Q: What does DFT (r2SCAN) give for Sc<sub>4</sub>Pd<sub>2</sub>CuZn (R-3m)?
A: The spectral width of the hyperbolic regime is 0.00 eV and the mean imaginary part of the interband dielectric function from 800 to 2500 nm is 18.